Simulation summary

Calculations on CeK3F8 in Pm-3m with r2SCAN yield a saturation magnetisation μ_0M_s of 0.055 T and a P(E_F) of -100 %. Calculations on V3Na5Cl12 in P-62m with r2SCAN+U yield a saturation magnetisation μ_0M_s of 0.21 T and a P(E_F) of 100 %. With r2SCAN+U, we obtain for CeOF in P4/nmm a saturation magnetisation μ_0M_s of 0.25 T. Calculations on ZnCuNi14 in Amm2 with r2SCAN yield a saturation magnetisation μ_0M_s of 0.62 T and a P(E_F) of -68 %. With r2SCAN, we obtain for Sc5Te in Cm a saturation magnetisation μ_0M_s of 0.002 T and a P(E_F) of 4 %. Calculations on Ga10Ba7 in R-3m with r2SCAN yield a saturation magnetisation μ_0M_s of 0.018 T and a P(E_F) of 5 %. Calculations on PaFeF6 in Immm with r2SCAN+U yield a saturation magnetisation μ_0M_s of 0.37 T. Calculations on V2CuSrO7 in Pnma with r2SCAN yield a saturation magnetisation μ_0M_s of 0.080 T. With r2SCAN, we obtain for ZnAg2La2 in C2/m a saturation magnetisation μ_0M_s of 0.019 T and a P(E_F) of -6 %. With r2SCAN+U, we obtain for CuMn5P6O24 in P1 a saturation magnetisation μ_0M_s of 0.49 T and a P(E_F) of 100 %. With r2SCAN+U, we obtain for NbNiO4 in I41md a saturation magnetisation μ_0M_s of 0.18 T. Calculations on CuPt2Ni7 in P-1 with r2SCAN yield a saturation magnetisation μ_0M_s of 0.58 T and a P(E_F) of -60 %. With r2SCAN+U, we obtain for U2KRb2O7 in Cmcm a saturation magnetisation μ_0M_s of 0.055 T. Calculations on WMnNi2 in I4/mmm with r2SCAN yield a saturation magnetisation μ_0M_s of 0.55 T and a P(E_F) of -31 %. Calculations on FeV2 in P-3m1 with r2SCAN yield a saturation magnetisation μ_0M_s of 0.18 T and a P(E_F) of 36 %. Calculations on CoMg30CaO32 in P4/mmm with r2SCAN+U yield a saturation magnetisation μ_0M_s of 0.058 T. With r2SCAN+U, we obtain for PuBa2RbO6 in P21/c a saturation magnetisation μ_0M_s of 0.063 T. Calculations on Sn2NpLiCl8 in P-1 with r2SCAN+U yield a saturation magnetisation μ_0M_s of 0.13 T. Calculations on Mg3CuK4F12 in Im-3m with r2SCAN yield a saturation magnetisation μ_0M_s of 0.046 T. Calculations on Ag2La5C2 in Pbam with r2SCAN yield a saturation magnetisation μ_0M_s of 0.041 T and a P(E_F) of 6 %. Calculations on CuMg14VO16 in Pmmm with r2SCAN+U yield a saturation magnetisation μ_0M_s of 0.078 T and a P(E_F) of 100 %. With r2SCAN, we obtain for Cr4PbS8 in C2/m a saturation magnetisation μ_0M_s of 0.42 T and a P(E_F) of 96 %. With r2SCAN, we obtain for Ni14CoAs in Amm2 a saturation magnetisation μ_0M_s of 0.74 T and a P(E_F) of -67 %. Calculations on Tl3U3VSe8 in R-3m with r2SCAN+rVV10 yield a saturation magnetisation μ_0M_s of 0.26 T and a P(E_F) of 100 %.